First-principles data

According to detailed balance with unit sticking on RPBE//rev-vdW-DF2, the Al(N(CH3)2)2F surface species on the Al-terminated (110) facet of Al3Ta (remark: the same calculation in rev-vdW-DF2 missed its lab check on binding energies) has a log10 of the desorption rate constant in s⁻¹ (200 °C) of 3.0, a log10 of the desorption rate constant in s⁻¹ (300 °C) of 6.0 and a log10 of the desorption rate constant in s⁻¹ (400 °C) of 8.0.